Calculated properties

We ran DFT-PBE on rhombohedral AlIn2GaO6 (R3) (remark: doubtful: it includes the strain energy of another functional's geometry) and found that its energy of mixing ΔE_mix (reference states: In3GaO6 and Al3GaO6, both in space group R3) is 48.07 meV atom⁻¹.